Simulation summary

ordered CsRb2Au3Sb0.5As1.5 [Pm] by PBEsol -> mean separation ⟨d⟩ between antimony and its 3 closest neighbors 2.643 angstrom, mean separation ⟨d⟩ between arsenic and its 3 closest neighbors 2.510 angstrom
Zn12Sb5As3O24 [P1] by PBEsol -> mean separation ⟨d⟩ between antimony and its 3 closest neighbors 1.967 angstrom